Compound; Space group; Theory; Calculated VBM–CBM gap [eV]
ZnBa2As2; Ibam; DFT-PBE; 0.72